crystal & case & method & remark & log10 of the rate constant from the adsorbed state in s⁻¹ at 250 °C \\
\hline
aminated monoclinic HfO2(001), with 3.8 bridging NH2 and 3.8 bridging OH per nm² & reaction Ru(EtCp)2 → Ru(EtCp)* + EtCp* (Ru(EtCp)2 = bis(ethylcyclopentadienyl)ruthenium), 1.06 nm² cell, gas at 10 Pa & transition-state theory on HSE06-D3(BJ)//r2SCAN+rVV10 & r2SCAN+rVV10 missed its lab check on sticking probabilities; a lower path may exist; crowded by its periodic images; the slab has a lower form; with estimated vibrations & -18.4 \\
product state of O-H* + Mo(cht)(CO)3 → O-Mo(CO)3(cht·H)* on amorphous TiO2 with 4.1 OH per nm² & reaction Mo(CO)3(cht·H)* + H2 → MoH(CO)3* + cht·H2, 1.46 nm² cell, gas at 10 Pa & transition-state theory on rev-vdW-DF2//r2SCAN+rVV10 & not checked against measurements; one patch of a glass that a learned potential made; with estimated vibrations & 1.4 \\
clean TiN(100) surface & reaction [CH3O]* + Ru(PhEt)(Et-chd) → [CH3O]Ru(PhEt)* + Et-chd (Ru(PhEt)(Et-chd) = (1-ethyl-1,4-cyclohexadiene)(ethylbenzene)ruthenium) at a full inhibitor layer of trimethoxy(propyl)silane (bound by Si(nPr)(OMe)3 → SiC5H13O2* + CH3O*; 1.7 per nm²), less one molecule per cell,, 1.78 nm² cell, gas at 10 Pa & transition-state theory on rev-vdW-DF2//r2SCAN+rVV10 & not checked against measurements; a spectator ligand has slipped on or left its metal; from a constrained structure, not a true saddle; with estimated vibrations & -14.3 \\
clean Ru(0001) & reaction Hf(NMe2)4 → C8H23HfN4* + H* (by C-H scission; Hf(NMe2)4 = tetrakis(dimethylamido)hafnium) at a full inhibitor layer of butyltrihydroxysilane (bound by Si(nBu)(OH)3 → SiC4H11O3* + ½ H2; 5.1 per nm²), less one molecule per cell,, 1.57 nm² cell, gas at 10 Pa & transition-state theory on optB88-vdW//r2SCAN+rVV10 & not checked against measurements; from a constrained structure, not a true saddle; the reference layer relaxed to a lower form; with estimated vibrations & -15.9 \\